Calculated properties

tetragonal ferrous telluride (P4/nmm)
functional: LDA
remark: doubtful
formation enthalpy: -0.07 eV per atom

GeSc2Te4 (R-3m)
functional: rev-vdW-DF2
formation enthalpy: -0.29 eV per atom

NaBaHfBiO6 (P42/mmc)
functional: GGA-PBE
formation enthalpy: -2.23 eV per atom

NbSiC2 (P3m1)
functional: PW91
remark: doubtful: it includes the strain energy of another functional's geometry
formation enthalpy: -0.02 eV per atom

InLiSe (P4/mmm)
functional: SevenNet-l3i5 (machine-learned potential)
formation enthalpy: -0.51 eV per atom

BiAlSc2O6 (R3), R3 chemical order, 38% hetero-pairs
functional: GGA-PBEsol
formation enthalpy: -2.84 eV per atom

ordered NbS1.5Se0.5 (P3m1)
functional: GGA-PBE
remark: doubtful: it includes the strain energy of another functional's geometry
formation enthalpy: -1.04 eV per atom

scandium orthoaluminate (Cm)
functional: GGA-PBE
remark: doubtful: it includes the strain energy of another functional's geometry
formation enthalpy: -3.14 eV per atom

Al2NiNb (I4/mmm)
functional: GGA-PBE
formation enthalpy: -0.17 eV per atom

LaLuScAlO6 (R3)
functional: LDA
remark: doubtful: it includes the strain energy of another functional's geometry
formation enthalpy: -3.58 eV per atom

Mn2CuNiIn8 (P422)
functional: MACE-MPA-0 (machine-learned potential)
formation enthalpy: 0.01 eV per atom

GeSSe (P3m1)
functional: GGA-PBEsol
remark: doubtful: it includes the strain energy of another functional's geometry
formation enthalpy: -0.20 eV per atom